[TASK] O vacancy near the interface of m-ZrO2(001) on a-SiO2, interface 2, 1.8 Å deep in monoclinic ZrO2, 3 bonds to Zr (remark: one site in one model; shallow levels aren't counted): favoured charge state with the Fermi level at the valence band edge of monoclinic ZrO2 = 2 e, stable charge state at E_F = E_CBM of monoclinic ZrO2 = -2 e